## rhombohedral Au2GeSb (11-20) surface (R-3m), 7.9 Å thick film
HSE06 results
remark: doubtful: it includes the strain energy of another functional's geometry
surface energy: 0.53 J m-2

## rhombohedral BaPtPd2Ga4 (R-3m), aluminum on the gallium site (13-fold site), 1 in every 16 substituted
PBEsol results
substitutional energy: -0.59 eV

## orthorhombic Zr4Zn6AlSn5 (Fmmm)
r2SCAN results
remark: doubtful
alloy formation enthalpy from the Pmmm parent compounds Zr2Zn3Al3 and Zr2Zn3Sn3: -3.291 meV atom⁻¹

## orthorhombic YSc2RhAl3Si2 (Amm2), neutral rhodium vacancy, 36-atom supercell, referenced to the pure elements
SCAN+rVV10 results
remark: doubtful: it includes the strain energy of another functional's geometry
defect formation energy: 4.13 eV

## Cd2HgZn2S5 (Cm)
HSE06 results
mass density: 5.123 g/cm³
⟨dNN⟩: 2.410 Å
a-axis lattice constant: 13.41 Å
length of lattice vector b: 4.017 Å
lattice parameter c: 9.894 Å
∠(a, c) of the conventional cell: 119.4 degrees

## γ-CsPbI3 (Pnma)
PBEsol results
computed lowest direct band-gap energy E_dir: 2.423 eV

## delafossite ScCuO2 (R-3m), bismuth on the copper site, 1 in every 7 substituted
WC results
remark: doubtful: differences from other cells or methods may come from unequal k-meshes, smearings or other settings
largest local spin magnetic moment μ_spin: 0.327 μB

## cubic TlAt (Fm-3m)
r²SCAN+rVV10+SOC results
heat of formation: -0.42 eV atom⁻¹

## trigonal In3GaSe4 (P3m1), mercury on the gallium site, 1 in every 4 substituted
PET-OMat-S+D3(BJ) (machine-learned potential) results
substitutional energy: 0.80 eV

## orthorhombic Ti3Fe2Ru4Si3 (Imm2)
PBEsol results
speed of sound (shear waves, polycrystal): 4.127 km/s
Debye temperature (elastic): 589.1 K

## monoclinic BaPbHfZrO6 (Cm)
TASK results
remark: doubtful
harmonic average of the effective mass of holes over crystal directions: 1.609 m_e

## trigonal Ag2HfCl6 (P-31m)
r²SCAN+D3(BJ) results
mean atomic volume: 25.3 Å³ per atom

## tetragonal Ca2RhPt3Sn4 (P-4m2), neutral calcium vacancy, periodic cell with 30 atoms
r2SCAN results
mean outward NN displacement Δr around the defect: -0.008 Å
maximum change in position of a host atom: 0.108 Å

## CsCl-type RhIn (Pm-3m), silver on the indium site, 1 in every 16 substituted
r2SCAN results
near-Fermi-level density of states (DOS, window half-width ≈ 0.4 eV): 0.394 states/eV per atom

## trigonal MgRh3In2 (11-20) surface (P-3m1), 8.9 Å thick film
HSE06 results
electron work function: 4.38 eV

## GeO2 (Cc), (010) surface, 8.9 Å film
PBEsol results
remark: doubtful: the cell isn't fully relaxed
valence band maximum below the vacuum level: 8.24 eV